* Ru (P63/mmc), Mn-O pair (Mn on Ru's site and interstitial O), 96-site supercell: RPBE on rescaled r²SCAN geometries (remark: not checked against measurements; the functionals find different magnetic states; only an order of magnitude, with no vibrational entropy) log10 of the equilibrium pairing constant (the pairs' concentration over the product of the lone atoms', all per host atom, in dilute solution at 100 °C) 12.6, log10 of the equilibrium pairing constant (the pairs' concentration over the product of the lone atoms', all per host atom, in dilute solution at 400 °C) 7.0
* bare Mo(110) surface, C atom (bonded to 2 H, N and C; one of 2 alike) of intact adsorbed SiH3(NEt2), θ = 0.89 nm⁻²: r²SCAN on r²SCAN+rVV10 geometries (remark: at best metastable, as a reacted form is lower) Bader charge of C (ground state) 0.35 e, Bader charge of C (with the core hole, counting its charge) -0.76 e, adsorbate's gain of Bader electrons with the core hole (which overstates the charge transfer) 0.52
* α-Al2O3, point defect Ca_Al, charge +1, spin 1, about C1 symmetry, nucleus: O with 4 Al at 1.87 to 2.16 Å and 1 O at 2.14 Å, with the most spin, mean of 2 alike: HSE06 principal ¹⁷O hyperfine value (smallest in size) 8.93 MHz, principal ¹⁷O hyperfine value (middle in size) 9.05 MHz, principal ¹⁷O hyperfine value (largest in size) -106 MHz, core-polarization part of the isotropic ¹⁷O hyperfine coupling 32.3 MHz
* bare Co(0001) surface, surface Co atom (bonded to 9 Co, and to 2 C and Ru of the adsorbate; 0.1 Å above the adsorbate-free surface's top heavy atom) beside intact adsorbed (benzene)(1,3-cyclohexadiene)ruthenium, θ = 1.19 nm⁻²: PBEsol ΔSCF on r²SCAN+rVV10 geometries (remark: its lab check passed, but had no case like this; partly dissociated, with a bond stretched by over 18%; its calibration, in a metal, may not carry over; about the mean of a spin-split line) core-level Co 2p3/2 binding energy (from the Fermi level, calibrated to one measured line) 778.42 eV
* Mo-O bond breaking by F⁻(aq) in MoO3 modeled as a MoO2(OH)-OMoO2OH cluster, without additional explicit water molecules, etchant 1 mol L⁻¹, route in which the metal binds the incoming group first: r²SCAN-D4/SMD//B3LYP-D4 (remark: this method missed its lab check; includes the metal's uptake of water; the metal may hold too few waters; with so few waters the separated reactants lie too high, so the etchant seems too reactive; forms with a further bridge, which can be much lower, were left out) Gibbs energy of the reactant complex relative to the separated reactants (25 °C) -104.6 kJ/mol, Gibbs energy of the first transition state relative to the separated reactants (Mo-F forms and H transfer, 25 °C) -95.5 kJ/mol, Gibbs energy of the intermediate relative to the separated reactants (with the bond whole and a new group other than water on the metal, 25 °C) -116.6 kJ/mol, Gibbs energy of the product complex relative to the separated reactants (25 °C) -109.7 kJ/mol
* Al1 Ni1 (#221), random distribution of Pd on the Ni sublattice, c = 6.1/100 per lattice site, or 12% relative to Ni sites only: PBEsol density of states at the Fermi level 0.38 states/(eV atom)
* V_O defect in the interface region of a-HfO2 on a-Al2O3, site with 1 Al and 2 Hf neighbors in amorphous HfO2, 0.9 Å away from interface 1: HISS (remark: one site in one model; a metastable level in HSE06; a nearby site is lower; a lower state of another sort isn't counted; the same calculation in HSE06 missed its lab check) transition level above valence band of amorphous HfO2 (+1/0) 3.80 eV
* diamond cubic Si (#227), point defect Co_Si, defect charge of +1: PBEsol (partly with r²SCAN force constants) + T-matrix (remark: not checked against measurements; from a small supercell, whose images affect the defect strongly; sensitive to a small gap between the defect's levels) lowest resonant phonon-scattering frequency (sharp or broad, from the scattering phase shifts) 2.9 THz
* (101)-oriented alpha-cristobalite SiO2 with 4.9 Q3 Si-OH surface sites per nm², band of the wag of CH2 bonded to C and O (the lower in wavenumber of 2 such; one mode per cell) at the reacting site after the step O-HfCl3* + glycol → O-HfCl2(OCH2CH2OH)* + HCl (earlier: HfCl4 binds at O-H and loses Cl as HCl), computational cell 1.6 nm² in area: PBEsol (remark: not checked against measurements; another conformer than in r2SCAN+rVV10; the product may have lower forms; rough, from few k-points) infrared intensity (per cell, summed over both in-plane directions) 3.8 km/mol
* Si1 Ti1 (#62), nickel diffusion via vacancies, replacing titanium, paired with a titanium vacancy, with b < c < a: PBEsol on r²SCAN geometries (remark: the same calculation in r2SCAN missed its lab check) activation energy of diffusion at a fixed vacancy concentration 2.86 eV
* HfZrO4 (Pc), Ga on Hf's site next to a vacancy of O, polar orthorhombic phase, Hf and Zr in alternate (001) planes, charge +2, spin 1/2, on the O site with 2 Hf and 1 Zr at a mean 2.11 Å, about C1 symmetry, nucleus: Hf with 7 O at 2.01 to 2.41 Å, 2.41 Å from the atom with the most spin: HSE06 net spin on the atom (in its Voronoi cell) -0.008 electrons, net p spin on the atom (in its PAW sphere) -0.001 electrons, net d spin on the atom (in its PAW sphere) -0.006 electrons
* Si0.5Ge0.5(100)-(2×1), with one H on each dimer atom, Mg atom (in C5H5Mg; bonded to 5 C, and to Si of the surface) of the adsorbed product of the step Si-H* + MgCp2 → Si-Mg(C5H5)* + CpH, coverage 0.82 per nm²: PBEsol ΔSCF on r²SCAN+rVV10 geometries (remark: its lab check passed, but had no case like this; one random arrangement of the alloy; its calibration, in a metal, may not carry over; the product may have lower forms) core-level Mg 2p3/2 binding energy (from the vacuum level of the adsorbate-free surface, calibrated to one measured line) 55.13 eV
* Se-site-doped ZnSe (F-43m) with 6.9×10²⁰ Sb atoms per cm³ (3.12% of that sublattice), ordered array of charge-neutral dopants, undoped r2SCAN cell parameters, dopant point group -43m: r2SCAN (remark: not checked against measurements; another form is close in energy, and other methods may prefer it) theoretical change in the band gap from the dopants' lattice strain alone -0.034 eV
* reaction Al(N(CH3)2)2(Cp)* → Al(N(CH3)2)(Cp)* + N(CH3)2* on Al/Cu-terminated θ-CuAl2(101): RPBE//rev-vdW-DF2 energy of the transition state relative to the gas-phase reactant -0.15 eV
* hydroxylated wurtzite ZnO(0001) surface with 5.6 OH per nm² in bridge sites, C atom (in C4H10In; bonded to 3 H and C; one of 2 alike) of the adsorbed product of the step O-H* + InEt3 → O-InEt2* + C2H6, θ = 0.92 nm⁻²: r²SCAN ΔSCF on r²SCAN+rVV10 geometries (remark: its lab check passed, but had no case like this; the slab has an unscreened polarization field; the slab's own field lowers the top's lines by roughly 0.2 eV against the substrate's; the product may have lower forms) core-level C 1s binding energy (from the vacuum level of the adsorbate-free surface, calibrated to one measured line) 288.17 eV
* a-ZrO2/a-SiO2 stack, Si atom (bonded to 4 O at 1.59 to 1.71 Å; 2.1 Å from the defect's centre; 1.6 Å into the amorphous SiO2 from the interface) at an O vacancy (charge +2; 0.3 Å into the amorphous ZrO2 from the interface) in a stack: PBEsol ΔSCF on HSE06 geometries (remark: atoms' shifts narrowly missed their lab check; one small model of the interface; includes a wider rearrangement of the stack; atoms move off their sites; the frozen core made Si's shifts 12% too large in test molecules) core-level Si 2p binding-energy shift (relative to the same atom without the defect) 1.69 eV, initial-state part of the Si 2p shift (relative to the same atom without the defect) 1.59 eV, final-state (screening) part of the Si 2p shift (relative to the same atom without the defect) 0.10 eV